First-principles data

formula	case	functional	remark	result
amorphous Al2O3 with 7.2 OH per nm²	WOCl4 adsorbed on a full inhibitor layer of aniline (bound by aniline + OH* → C6H6N* + H2O; 4.5 per nm²), less one molecule per cell,, 1.11 nm² cell, gas at 10 Pa	transition-state theory on r2SCAN+rVV10	not checked against measurements; one patch of a glass that a learned potential made; the slab has a lower form; with estimated vibrations	log10 of the equilibrium fractional coverage by the intact molecule, ignoring reactions (400 °C) -8.4
non-crystalline HfO2 with 6.7 surface OH groups per square nanometer	HfCl4 adsorbed on a full inhibitor layer of phenylphosphonic acid (bound by PhPO3H2 + OH* → PC6H5O3* + H* + H2O; 3.3 per nm²), less one molecule per cell,, 1.19 nm² cell, gas at 10 Pa	transition-state theory on HSE06-D3(BJ)//r2SCAN+rVV10	not checked against measurements; one patch of a glass that a learned potential made; with estimated vibrations	log10 of the equilibrium fractional coverage by the intact molecule, ignoring reactions (250 °C) 0.0
non-crystalline SiO2 with 4.1 surface OH groups per square nanometer	H2 adsorbed on a full inhibitor layer of butanoic acid (bound by nPrCOOH + OH* → C4H7O2* + H2O; 3.4 per nm²), 1.45 nm² cell, gas at 10 Pa	transition-state theory on optB88-vdW//r2SCAN+rVV10	r2SCAN+rVV10 missed its lab check on layers' densities and losses; one patch of a glass that a learned potential made; the slab has a lower form	log10 of the equilibrium fractional coverage by the intact molecule, ignoring reactions (250 °C) -6.8
wz-CoO(0001) with 5.7 bridging OH nm⁻², as a model of the native oxide on cobalt	tricarbonyl(trimethylenemethane)ruthenium adsorbed on a full inhibitor layer of (dimethylamino)trimethylsilane (bound by SiMe3(NMe2) + H* → SiC3H9* + C2H7N; 2.8 per nm²), 1.40 nm² cell, gas at 10 Pa	transition-state theory on rev-vdW-DF2//r2SCAN+rVV10	not checked against measurements; this method nearly closes the oxide's gap; with estimated vibrations	log10 of the equilibrium fractional coverage by the intact molecule, ignoring reactions (250 °C) -11.3
bare Cu(111) slab	tricarbonyl(trimethylenemethane)ruthenium adsorbed on a full inhibitor layer of pivalic acid (bound by tBuCOOH → C5H9O2* + ½ H2; 3.4 per nm²), less one molecule per cell,, 1.48 nm² cell, gas at 10 Pa	transition-state theory on optB88-vdW//r2SCAN+rVV10	not checked against measurements; the inhibitors move aside, over an unknown barrier; with estimated vibrations	log10 of the equilibrium fractional coverage by the intact molecule, ignoring reactions (250 °C) -9.3
clean TiN (100) facet	(cyclopentadienyl)tris(dimethylamido)zirconium adsorbed on a full inhibitor layer of butanethiol (bound by BuSH → C4H9S* + ½ H2; 5.6 per nm²), less one molecule per cell,, 1.78 nm² cell, gas at 10 Pa	transition-state theory on rev-vdW-DF2//r2SCAN+rVV10	not checked against measurements; its electronic state is in doubt; the reference layer relaxed to a lower form; with estimated vibrations	log10 of the equilibrium fractional coverage by the intact molecule, ignoring reactions (250 °C) -10.8
β-Si3N4(0001) with 6.0 Cl and 6.0 NH per nm²	MoCl5 adsorbed, 1.50 nm² cell, gas at 10 Pa	transition-state theory on optB88-vdW//r2SCAN+rVV10	not checked against measurements	log10 of the equilibrium fractional coverage by the intact molecule, ignoring reactions (250 °C) -8.7
disordered RuO2 layer on Ru(0001), with 3.8 OH per nm² (a model of ruthenium's native oxide), carrying the product of O-H* + Mo(NMe2)4 → O-Mo(NMe2)3* + HNMe2	H2 adsorbed, 1.57 nm² cell, gas at 10 Pa	transition-state theory on optB88-vdW//r2SCAN+rVV10	not checked against measurements; its electronic state is in doubt; one patch of a glass that a learned potential made; the precursor's own reaction is doubtful	log10 of the equilibrium fractional coverage by the intact molecule, ignoring reactions (250 °C) -5.9
uncovered cubic TaN(100) in a distorted form	dichlorobis(cyclopentadienyl)hafnium adsorbed, 1.54 nm² cell, gas at 10 Pa	transition-state theory on r2SCAN+rVV10	not checked against measurements; a structure isn't fully relaxed; its electronic state is in doubt; the ideal slab's distortion is peculiar to this cell	log10 of the equilibrium fractional coverage by the intact molecule, ignoring reactions (250 °C) 0.0
bare Mo(110) slab	H2 adsorbed on a full inhibitor layer of pivalic acid (bound by tBuCOOH → C5H9O* + O* + ½ H2; 2.6 per nm²), 1.54 nm² cell, gas at 10 Pa	transition-state theory on optB88-vdW//r2SCAN+rVV10	r2SCAN+rVV10 missed its lab check on layers' densities and losses	log10 of the equilibrium fractional coverage by the intact molecule, ignoring reactions (250 °C) -7.7
H-covered Si0.5Ge0.5(100)-(2×1) in which both atoms of every dimer carry one H each	RuO4 adsorbed, 1.22 nm² cell, gas at 10 Pa	transition-state theory on r2SCAN+rVV10	not checked against measurements; a lower, reacted state exists; one random arrangement of the alloy	log10 of the equilibrium fractional coverage by the intact molecule, ignoring reactions (250 °C) -7.7
bare Ru(10-10) slab	tetrakis(dimethylamido)hafnium adsorbed on a full inhibitor layer of (dimethylamino)trimethylsilane (bound by SiMe3(NMe2) → SiC5H14N* + ½ H2; 2.2 per nm²), 0.92 nm² cell, gas at 10 Pa	transition-state theory on rev-vdW-DF2//r2SCAN+rVV10	not checked against measurements; crowded by its periodic images; its electronic state is in doubt; r2SCAN+rVV10's magnetism here may be an artefact; the inhibitors move aside, over an unknown barrier; with estimated vibrations	log10 of the equilibrium fractional coverage by the intact molecule, ignoring reactions (250 °C) -7.2